Computed values

AlMe2(OiPr) adsorbed on 4H-SiC(0001), with one H on each top Si atom, coverage 1.02 per nm², intact / r2SCAN+rVV10 / closest nonbonded contact between adsorbate Al and surface H: 2.44 Å